First-principles data

Calculations on K₂PtIBr₃ (space group Amm2, #38) with TPSS (remark: doubtful: it includes the strain energy of another functional's geometry) yield an enthalpy of mixing ΔH_mix from the P4/mmm end members K₂PtBr₄ and K₂PtI₄ of 1.855 meV atom⁻¹.